compound, symmetry, system, theory, remark, result, experiment
lithium peroxide, Fm-3m, nonmagnetic calculation, GGA-PBE, -, ρ 2.27 g cm⁻³; cohesive energy of the solid 3.28 eV/atom; electronic density of states at the Fermi level N(EF) 1.36 per eV per atom, LiO (P63/mmc): density 2.31 g/cm³
Rh4Sc2Ba, P4/mmm, -, r²SCAN, -, net magnetic moment μ 0.00 μB/atom, -
GaPtLa, P-62m, (11-21) face, RPBE, -, Ead of H using RPBE -0.27 eV, -
Be2CuO2F, P63/mmc, -, r²SCAN, -, elastic shear modulus 96 GPa; Young's modulus 242 GPa, -
CuGa2AsS2, I-4m2, -, "PET-MAD corrected by r²SCAN, by classical dynamics", an upper limit, "logarithm of the copper tracer diffusion coefficient D* (or its upper limit) in the pristine crystal at 600 K -8.19 log₁₀ of cm²/s; log10 partial ionic conductivity of copper at 600 K with no defects introduced (DFT-corrected force-field MD, value or upper bound) -3.79 S/cm", -
"CdTe:Li (N_Li = 10^20.6 cm⁻³, T_growth = 1000 °C, anion share = 1)", -, -, r²SCAN, -, base-10 logarithm of the hole concentration per cm³ 20.26; acceptor binding energy 0.0498 eV; log₁₀(compensating charge density/cm⁻³) 19.67; solid solubility as log10(atoms/cm³) 21.40; supersaturation Δμ -0.143 eV, -
AgPtBa2, Fm-3m, -, r²SCAN, -, net magnetic moment μ 0.00 μB/atom, -
CaCN2, R-3m, -, r²SCAN+rVV10, -, ρ 2.32 g cm⁻³; signed distance to the hull of all other phases (positive above) -451 meV atom⁻¹; cohesive energy of the solid 5.94 eV/atom, density 2.29 g/cm³ (given as specific gravity)